DFT results

DFT (r2SCAN) gives LiAl3P2S2 [P-4m2] a theoretical density of 2.21 g/cm3, a decomposition energy ΔEd (compound minus competing phases) of 22 meV/atom and a cohesive energy Ec of 4.22 eV per atom.
DFT (r2SCAN) predicts that Na3Li(CN2)2 [R-3] has a theoretical density of 1.91 g/cm3, a decomposition energy ΔEd (compound minus competing phases) of 47 meV/atom and a cohesive energy Ec of 4.50 eV per atom.
DFT (r2SCAN) predicts that TaVSb4 [Cm] has a theoretical density of 9.09 g/cm3, a cohesive energy Ec of 3.91 eV per atom and a DOS at EF of 0.15 per eV per atom.
DFT (r2SCAN) predicts that TaVTc2 [Fm-3m] has a theoretical density of 11.98 g/cm3, a decomposition energy ΔEd (compound minus competing phases) of 49 meV/atom, a cohesive energy Ec of 6.75 eV per atom and a DOS at EF of 0.31 per eV per atom.
r2SCAN+rVV10 gives zinc zirconate (ZnZrO3) [R-3c] a theoretical density of 5.69 g/cm3, a decomposition energy ΔEd (compound minus competing phases) of 100 meV/atom and a cohesive energy Ec of 6.09 eV per atom.
r2SCAN+rVV10 predicts that NbV3O10 [I4/mmm] has a theoretical density of 3.93 g/cm3, a decomposition energy ΔEd (compound minus competing phases) of 63 meV/atom and a cohesive energy Ec of 6.14 eV per atom.
r2SCAN+rVV10 predicts that Cs4Fe3AuAl3H18 [R3] has a theoretical density of 4.23 g/cm3 and a cohesive energy Ec of 2.81 eV per atom.
r2SCAN+rVV10 predicts that GaAlGeSiAs2 [P3m1] has a theoretical density of 4.34 g/cm3, a decomposition energy ΔEd (compound minus competing phases) of 34 meV/atom and a cohesive energy Ec of 3.94 eV per atom.
DFT (r2SCAN) gives CoPtSn4 [P4/mmm] a theoretical density of 9.63 g/cm3, a decomposition energy ΔEd (compound minus competing phases) of 25 meV/atom, a cohesive energy Ec of 4.07 eV per atom and a DOS at EF of 0.27 per eV per atom.
DFT (r2SCAN) predicts that LiAlS2 [P-4m2] has a theoretical density of 2.09 g/cm3, a decomposition energy ΔEd (compound minus competing phases) of 25 meV/atom and a cohesive energy Ec of 4.22 eV per atom.
Experiment gives V3N (phase not stated) a density of 5.987 g/cm³ (X-ray density). DFT (r2SCAN) predicts that V3N [P6322] has a theoretical density of 6.10 g/cm3, a decomposition energy ΔEd (compound minus competing phases) of 61 meV/atom, a cohesive energy Ec of 5.47 eV per atom and a DOS at EF of 1.10 per eV per atom.
As measured, Zr3Al (Pm-3m) has a density of 5.971 g/cm³ (X-ray density). DFT (r2SCAN) predicts that Zr3Al [Pm-3n] has a theoretical density of 5.86 g/cm3, a decomposition energy ΔEd (compound minus competing phases) of 53 meV/atom, a cohesive energy Ec of 5.42 eV per atom and a DOS at EF of 0.92 per eV per atom.
r2SCAN+U gives beta-CrPO4 [Cmcm] a theoretical density of 3.93 g/cm3 and a decomposition energy ΔEd (compound minus competing phases) of -36 meV/atom.
DFT (r2SCAN) predicts that Sc7O2N5 [Immm] has a theoretical density of 4.40 g/cm3, a decomposition energy ΔEd (compound minus competing phases) of 2 meV/atom, a cohesive energy Ec of 6.68 eV per atom and a DOS at EF of 0.19 per eV per atom.
DFT (r2SCAN) predicts that NiBe3 [P3m1] has a theoretical density of 4.36 g/cm3, a decomposition energy ΔEd (compound minus competing phases) of 28 meV/atom, a cohesive energy Ec of 4.28 eV per atom and a DOS at EF of 0.27 per eV per atom.
DFT (r2SCAN) gives HgGa2S2 [P-6m2] a theoretical density of 5.42 g/cm3, a decomposition energy ΔEd (compound minus competing phases) of 25 meV/atom and a cohesive energy Ec of 2.99 eV per atom.
DFT (r2SCAN) predicts that Zr2MnNiPt2Sb3 [Imm2] has a theoretical density of 9.46 g/cm3, a decomposition energy ΔEd (compound minus competing phases) of 37 meV/atom, a cohesive energy Ec of 5.04 eV per atom and a DOS at EF of 0.32 per eV per atom.
In experiments on BaSe2 (C2/c), the density is 4.94 g/cm³ (ThC2 type, X-ray diffraction). r2SCAN+rVV10 gives barium diselenide (BaSe2) [C2/c] a theoretical density of 4.96 g/cm3, a decomposition energy ΔEd (compound minus competing phases) of 11 meV/atom and a cohesive energy Ec of 4.18 eV per atom.
r2SCAN+U predicts that V2W2O11 [P-1] has a theoretical density of 5.50 g/cm3 and a decomposition energy ΔEd (compound minus competing phases) of 20 meV/atom.
DFT (r2SCAN) gives CaZrN2 [R-3m] a theoretical density of 4.98 g/cm3, a decomposition energy ΔEd (compound minus competing phases) of -158 meV/atom and a cohesive energy Ec of 6.10 eV per atom.
vdW-DF-cx gives PdAu3S8 [P2/m] a theoretical density of 6.85 g/cm3, a decomposition energy ΔEd (compound minus competing phases) of 95 meV/atom and a DOS at EF of 0.41 per eV per atom.
DFT (r2SCAN) predicts that HfGeBr4Cl2 [Cm] has a theoretical density of 3.65 g/cm3, a decomposition energy ΔEd (compound minus competing phases) of 43 meV/atom and a cohesive energy Ec of 3.62 eV per atom.
r2SCAN+rVV10 gives Sr5CaSn2Se4S4 [Cm] a theoretical density of 4.33 g/cm3, a decomposition energy ΔEd (compound minus competing phases) of 25 meV/atom and a cohesive energy Ec of 4.56 eV per atom.
DFT (r2SCAN) gives NaTl-type LiZn [Fd-3m] a theoretical density of 4.24 g/cm3, a decomposition energy ΔEd (compound minus competing phases) of -21 meV/atom, a cohesive energy Ec of 1.73 eV per atom and a DOS at EF of 0.29 per eV per atom.
SCAN predicts that Tl2Nb2O7 [Ima2] has a theoretical density of 7.69 g/cm3.
DFT (PBEsol) predicts that Ti2Nb2W3Si4N13 [P3m1] has a theoretical density of 7.42 g/cm3, a decomposition energy ΔEd (compound minus competing phases) of 34 meV/atom and a DOS at EF of 0.18 per eV per atom.
r2SCAN+U gives GaV3O6F2 [Pmm2] a theoretical density of 4.81 g/cm3 and a decomposition energy ΔEd (compound minus competing phases) of 11 meV/atom.
Experimentally, Gd2O3 (C2/m) has a density of 8.298 g/cm³ (monoclinic). DFT (r2SCAN) gives monoclinic Gd2O3 [C2/m] a theoretical density of 8.32 g/cm3, a decomposition energy ΔEd (compound minus competing phases) of 21 meV/atom and a cohesive energy Ec of 7.01 eV per atom.
r2SCAN+rVV10 gives ZnGeSe3 [I-42d] a theoretical density of 5.13 g/cm3, a decomposition energy ΔEd (compound minus competing phases) of 20 meV/atom and a cohesive energy Ec of 3.26 eV per atom.
DFT (r2SCAN) gives Ba4Re6O19 [I23] a theoretical density of 7.90 g/cm3, a decomposition energy ΔEd (compound minus competing phases) of 9 meV/atom, a cohesive energy Ec of 5.92 eV per atom and a DOS at EF of 0.34 per eV per atom.
r2SCAN+U gives LiAlCr4O8 [F-43m] a theoretical density of 4.46 g/cm3 and a decomposition energy ΔEd (compound minus competing phases) of -3 meV/atom.
r2SCAN+rVV10 predicts that Rb3Ge2Br7 [P21/c] has a theoretical density of 3.95 g/cm3, a decomposition energy ΔEd (compound minus competing phases) of -5 meV/atom and a cohesive energy Ec of 3.08 eV per atom.